First-principles data

r2SCAN+rVV10 run on anatase TiO₂ (101) (bulk I41/amd, free-standing slab, 4 cation layers), 2×1 (39 Å²), 1×[O ⟶ 2 Cl] on each face (remark: not checked against measurements) finished: surface stress f along the 7.55 Å cell axis (f > 0 for tension) = 1.01 N/m, surface stress component perpendicular to the 7.55 Å axis (positive in tension) = 0.44 N/m, absolute shear surface stress along the 7.55 Å lattice vector = 0.16 N/m